Simulation summary

r²SCAN run on monoclinic Ni7Sn8 (space group P2/m), (10-2) surface, spin polarization neglected finished: surface energy γ = 1.1 J/m2
r²SCAN run on tetragonal Zn2SiS4 (space group I-4), (001) surface (remark: may be polar) finished: surface energy γ = 1.3 J/m2